DFT results

With HISS, we obtain for the (100) surface of Rb<sub>4</sub>IrO<sub>4</sub> [I4/m] (16.3 Å thick) (remark: not the ground state; doubtful: it includes the strain energy of another functional's geometry) an E<sub>surf</sub> of 0.5 J/m².
Calculations on the (001) surface of LiTiSi<sub>2</sub>O<sub>6</sub> [C2/c] (9.9 Å thick) with PBEsol+U (remark: doubtful: it includes the strain energy of another functional's geometry) yield an E<sub>surf</sub> of 1.7 J/m².
With WC, we obtain for the (100) surface of AgGa<sub>2</sub>AsSe<sub>2</sub> [I-4m2] (8.0 Å thick) (remark: doubtful: it includes the strain energy of another functional's geometry) an E<sub>surf</sub> of 0.5 J/m².
Calculations on the (001) surface of Y<sub>2</sub>CuTe [Cmcm] (8.7 Å thick) with WC (remark: doubtful: it includes the strain energy of another functional's geometry) yield an E<sub>surf</sub> of 1.2 J/m².
Calculations on the (110) surface of ScPtAgIn [F-43m] (4.7 Å thick) with r2SCAN+SOC (remark: doubtful: it includes the strain energy of another functional's geometry) yield an E<sub>surf</sub> of 1.1 J/m².
Calculations on the (110) surface of NbNiSn [F-43m] (8.4 Å thick) with HSE06 (remark: doubtful: it includes the strain energy of another functional's geometry) yield an E<sub>surf</sub> of 1.6 J/m².
With r2SCAN+SOC, we obtain for the (001) surface of ZrCoSi [Pnma] (17.6 Å film) (remark: doubtful: it includes the strain energy of another functional's geometry) an E<sub>surf</sub> of 2.7 J/m².
Calculations on the (0001) surface of Ta<sub>2</sub>Mo<sub>3</sub> [R-3m] (4.6 Å thick) with r2SCAN+SOC yield an E<sub>surf</sub> of 3.5 J/m².
With SCAN+rVV10, we obtain for the (010) surface of Hf2CuGe [P21/m] (3.7 Å film) (remark: doubtful: it includes the strain energy of another functional's geometry) an E<sub>surf</sub> of 2.3 J/m².
With r2SCAN+SOC, we obtain for the (010) surface of YHf<sub>5</sub>N<sub>6</sub> [C2/m] (9.6 Å thick) (remark: doubtful: it includes the strain energy of another functional's geometry) an E<sub>surf</sub> of 3.2 J/m².
Calculations on the (010) surface of double perovskite Ca<sub>2</sub>FeReO<sub>6</sub> (5.5 Å thick) with LDA (remark: doubtful: it includes the strain energy of another functional's geometry) yield an E<sub>surf</sub> of 1.4 J/m².
With EAM (force field), we obtain for the (110) surface of AgCu<sub>3</sub> [P4/mmm] (7.6 Å thick) an E<sub>surf</sub> of 1.2 J/m².
With PBEsol, we obtain for the (110) surface of AuSn [P4/mmm] (14.6 Å thick) an E<sub>surf</sub> of 0.5 J/m².
Calculations on the (110) surface of Ag<sub>3</sub>Al<sub>7</sub> [C2/m] (11.5 Å thick) with LDA (remark: doubtful: it includes the strain energy of another functional's geometry) yield an E<sub>surf</sub> of 1.1 J/m².
With r2SCAN+SOC, we obtain for the (100) surface of Ti<sub>5</sub>Te [Cmmm] (8.1 Å thick) an E<sub>surf</sub> of 1.5 J/m².
With HSE06, we obtain for the (001) surface of ZrTiN2 [I41/amd] (10.9 Å film) (remark: doubtful: it includes the strain energy of another functional's geometry) an E<sub>surf</sub> of 1.5 J/m².
Calculations on the (100) surface of ZrPd<sub>5</sub>Ag<sub>2</sub> [I4/mmm] (6.0 Å thick) with PBEsol yield an E<sub>surf</sub> of 1.8 J/m².
Calculations on the (110) surface of Co3Cu [P4/mmm] (7.0 Å film) with MEAM (force field) yield an E<sub>surf</sub> of 1.9 J/m².
With HSE06, we obtain for the (010) surface of Ca<sub>5</sub>S<sub>4</sub>Se [C2/m] (4.0 Å thick) an E<sub>surf</sub> of 0.8 J/m².
With PBEsol, we obtain for the (11-20) surface of Ba<sub>2</sub>AuP [R3m] (11.4 Å thick) an E<sub>surf</sub> of 0.4 J/m².
Calculations on the (11-20) surface of Sc<sub>3</sub>HfPd<sub>4</sub> [R-3m] (11.6 Å thick) with SevenNet-0 (machine-learned potential) yield an E<sub>surf</sub> of 1.0 J/m².
Calculations on the (10-10) surface of β-tellurium trioxide (4.3 Å thick) with r2SCAN+D4 (remark: doubtful: the cells may differ in a second way, such as a distortion that only some of them made, so their differences needn't come from the stated change) yield an E<sub>surf</sub> of 0.9 J/m².
Calculations on the (100) surface of SrPdZnGa2 [I-4m2] (6.6 Å film) with HISS (remark: doubtful: it includes the strain energy of another functional's geometry) yield an E<sub>surf</sub> of 0.9 J/m².
With PBEsol, we obtain for the (110) surface of CaZn [Pm-3m] (10.2 Å thick) an E<sub>surf</sub> of 0.7 J/m².